Formula	Space group	Case	Functional	Result
trigonal TlPt2S3	P-3m1	-	r²SCAN	r2SCAN-calculated ε_inf 14.55
cubic V3Hg	Pm-3n	no spin	r²SCAN	mean atomic volume 15 A^3/atom
TaNb2Sn	P42/mmc	-	PBE	formation energy from the elements -0.1 eV atom⁻¹
triclinic YWO4Br	P-1	-	r²SCAN+rVV10	shear modulus G 24 GPa; modulus of elasticity in tension 60 GPa
NiTiO3	R3c	-	r²SCAN+U	energy by which the lowest altermagnetic ordering is favored over its best non-AM competitor 2.5 meV per magnetic atom
monoclinic CaBiO2Br	P21/m	-	r²SCAN+rVV10	formation energy from the elements -2.2 eV atom⁻¹
Na2W3Mo3S6	P-6	-	HSE06	calculated band gap Eg 0.6 eV
Ca2AuBi	Cmcm	-	PBE	formation energy from the elements -0.8 eV atom⁻¹
tetragonal NaRuO2F2	I41md	-	r²SCAN	mean atomic volume 12 A^3/atom
orthorhombic ordered NaBeAs0.5P0.5	Pmma	-	HSEsol	calculated direct gap Eg^dir 1.98 eV; density 2.67 g/cm³; energy relative to the most stable decomposition products 3 meV atom⁻¹
rhombohedral Tl2CuRhBr6	R-3	-	r²SCAN+rVV10	formation energy from the elements -0.6 eV atom⁻¹
tetragonal VPO4	I-4	-	r²SCAN+U	formation energy from the elements -2.5 eV atom⁻¹